Computed values

At the r2SCAN level, BaSrBi2OSe4 (space group P21/m, no. 11) shows an E_form of -1.50 eV atom⁻¹.
At the r²SCAN+U level, Mg2FeO3 (space group P21/m, no. 11) shows an E_form of -2.50 eV atom⁻¹.